Calculated properties

monoclinic UOs$_2$Si$_2$ (space group C2/m, #12), neutral osmium-site vacancy (V$_{\mathrm{Os}}$), 30-atom host supercell, chemical potentials taken from the elemental phases / PET-OMat-S (machine-learned potential) / formation energy E$_f$: 1.77 eV
orthorhombic Pt$_5$Pd$_4$ (space group Immm, #71) / vdW-DF-cx / D(E) averaged from about 0.2 eV below to about 0.2 eV above E$_F$: 1.990 states/eV per atom
tetragonal Y$_4$RuNi$_3$ (space group P4/mmm, #123), neutral yttrium-site vacancy (V$_{\mathrm{Y}}$) (next to 4 Ni and 4 Ru), supercell size: 32 atoms / HISS / D(E) averaged from about 0.4 eV below to about 0.4 eV above E$_F$: 0.476 states/eV per atom
tetragonal ordered HgS$_{0.25}$Te$_{0.75}$ (space group P$\bar{4}$m2, #115), zinc replacing mercury (Zn$_{\mathrm{Hg}}$) (next to 4 Te), substituted fraction x = 1/16 / HSE06 / computed gap between the highest occupied and lowest unoccupied levels: 0.195 eV
tetragonal ordered Mg$_{0.5}$Zn$_{0.5}$Te(110) surface (space group I$\bar{4}$2d, #122), 20.0 Å thick film / HSE06 / surface energy: 0.31 J/m2
hexagonal Fr$_2$RbSb (space group P6$_3$/mmc, #194), phosphorus replacing antimony (P$_{\mathrm{Sb}}$), substituted fraction x = 1/8 / HSE06 / computed maximum bandgap in the neighbourhood of the Fermi energy: 0.254 eV / computed gap between the highest occupied and lowest unoccupied levels: 0.254 eV
MgPtSn (space group P-62m), Ni substituting for Pt (next to 3 Mg and 6 Sn), 1 in 9 / r2SCAN+rVV10 / substitution energy E$_{sub}$: 0.91 eV
Co2FeAl (space group Fm-3m), Ir substituting for Co, 1 in 16 / LDA / D(E) averaged from about 0.4 eV below to about 0.4 eV above E$_F$: 0.710 states/eV per atom / spin polarization near E$_F$: -38.07 % / M$_{tot}$ per cell: 38.91 Bohr magnetons / largest atomic spin magnetic moment: 2.653 Bohr magnetons
rhombohedral BaPbI (space group R$\bar{3}$m, #166), atomically thin sheet, number of layers: 1 / r2SCAN+D3(BJ) / energy of cleavage: 0.16 J/m2
monoclinic Cu$_2$ZnSiS$_2$Te$_2$ (space group C2, #5), selenium replacing tellurium (Se$_{\mathrm{Te}}$), substituted fraction x = 1/8 / HSE06 / substitution energy E$_{sub}$: -0.49 eV
tetragonal HgZn$_2$SSe$_2$(100) surface (space group I$\bar{4}$m2, #119), 8.0 Å thick film / LDA (remark: doubtful: it includes the strain energy of another functional's geometry) / surface energy: 0.42 J/m2
orthorhombic CuHgSI (space group Pna2$_1$, #33), neutral copper antisite on the sulfur site (Cu$_{\mathrm{S}}$), 32-atom host supercell, chemical potentials taken from the elemental phases / HSE06 (remark: doubtful: it includes the strain energy of another functional's geometry) / formation energy E$_f$: 2.03 eV
tetragonal Ti$_2$RhCo$_5$ (space group I4/mmm, #139), neutral cobalt antisite on the titanium site (Co$_{\mathrm{Ti}}$), 32-atom host supercell, chemical potentials taken from the elemental phases / MACE-MPA-0 (machine-learned potential) / formation energy E$_f$: 1.65 eV
orthorhombic Au$_3$Sb$_2$ (space group Ibam, #72) / GGA-PBEsol / D(E) averaged from about 0.4 eV below to about 0.4 eV above E$_F$: 0.412 states/eV per atom
rhombohedral TaV$_3$Te$_8$ (space group R$\bar{3}$m, #166) / rev-vdW-DF2 / D(E) averaged from about 0.4 eV below to about 0.4 eV above E$_F$: 0.726 states/eV per atom / spin polarization near E$_F$: 21.48 % / largest atomic spin magnetic moment: 1.083 Bohr magnetons
orthorhombic In$_4$GeS$_3$(100) surface (space group Pmmn, #59), 11.1 Å thick film / GGA-PBEsol / surface energy: 0.32 J/m2
MoRu4Al3 (space group I4/mmm), (100) surface, 8.5 Å film / r²SCAN / WF: 4.88 eV
monoclinic Co$_9$AgCu$_2$ (space group C2/m, #12), gold replacing copper (Au$_{\mathrm{Cu}}$), substituted fraction x = 1/8 / r²SCAN / substitution energy E$_{sub}$: 0.34 eV
orthorhombic Fe$_2$PdAl$_2$B$_2$ (space group Cmmm, #65), neutral iron antisite on the aluminum site (Fe$_{\mathrm{Al}}$), supercell size: 35 atoms / GGA-PBEsol / greatest distance moved by any host atom: 0.177 angstrom
hexagonal Ti$_4$AuInC$_2$(11$\bar{2}$0) surface (space group P$\bar{6}$m2, #187), 6.1 Å thick film / GGA-PBEsol / surface energy: 2.29 J/m2
tetragonal AgCd$_2$AlO$_4$(100) surface (space group I$\bar{4}$2m, #121), 10.1 Å thick film / GGA-PBEsol / computed smallest direct gap: 0.355 eV
B20 nickel monosilicide, tin replacing silicon (Sn$_{\mathrm{Si}}$), doped with 12.5% tin / r²SCAN / D(E) averaged from about 0.4 eV below to about 0.4 eV above E$_F$: 0.347 states/eV per atom
rhombohedral RbZn$_4$P$_3$ (space group R$\bar{3}$m, #166), tellurium replacing phosphorus (Te$_{\mathrm{P}}$) (4-fold site), substituted fraction x = 1/12 / vdW-DF-cx (remark: doubtful: it includes the strain energy of another functional's geometry) / substitution energy E$_{sub}$: 0.12 eV
Al2PSb (space group Pmn21) / HSE12 / computed E$_g$: 1.33 eV
rhombohedral Y$_2$PTe (space group R3m, #160) / r2SCAN+SOC / D(E) averaged from about 0.4 eV below to about 0.4 eV above E$_F$: 0.419 states/eV per atom
wolframite-type indium niobate, rhenium replacing niobium (Re$_{\mathrm{Nb}}$), substituted fraction x = 1/4 / r2SCAN+D3(BJ)-ATM / M$_{tot}$ per cell: 2 Bohr magnetons / largest atomic spin magnetic moment: 1.010 Bohr magnetons
V3S4 (space group P63/m), Bi substituting for V, 1 in 12 / r²SCAN / substitution energy E$_{sub}$: 4.74 eV
tetragonal Nb$_3$MoRu$_2$ (space group P4/mmm, #123) / r²SCAN / cell volume per atom: 16.1 Å³/atom
tetragonal WRh$_2$(001) surface (space group I4$_1$/amd, #141), 22.9 Å thick film / SG4 / computed E$_g$: 0.00 eV
monoclinic ordered Sn$_{0.0625}$Ge$_{0.75}$Si$_{0.1875}$ (space group Pm, #6), aluminum replacing germanium (Al$_{\mathrm{Ge}}$) (site 12 of 12), substituted fraction x = 1/24 / GGA-PBEsol / substitution energy E$_{sub}$: 0.44 eV
monoclinic lanthanum tantalate (space group P2$_1$/c, #14), tin replacing tantalum (Sn$_{\mathrm{Ta}}$), substituted fraction x = 1/4 / r²SCAN / substitution energy E$_{sub}$: 7.27 eV
monoclinic Fe$_3$Pt$_5$CoNi (space group Pm, #6) / MACE-MPA-0 (machine-learned potential) / transverse sound velocity v$_t$ of the polycrystalline aggregate: 2.451 km s⁻¹ / Debye temperature Θ$_D$ from the average sound velocity: 339.8 K